{"compound": "HfO2: monoclinic HfO2 with 1 Si and 2 H added, and 1 Hf and 1 O removed, in charge state −2, structure 76df43", "method": "PBEsol", "net change in energy since the start [eV]": -2.09}